First-principles data

baddeleyite-type hafnium dioxide, vanadium atom occupying a hafnium lattice site, charge -2, spin 3/2, about C1 symmetry, nucleus: O with 3 Hf at 2.09 to 2.21 Å and 1 V at 2.28 Å, 2.28 Å from the atom with the most spin
functional: HSE
principal component of A(¹⁷O) with the smallest absolute value: -0.61 MHz
oxygen-17 hyperfine interaction tensor eigenvalue with the middle absolute value: -2.19 MHz
largest-magnitude principal value of the ¹⁷O hyperfine tensor: -2.51 MHz
core-polarization contribution to the ¹⁷O isotropic hyperfine coupling constant: 0.26 MHz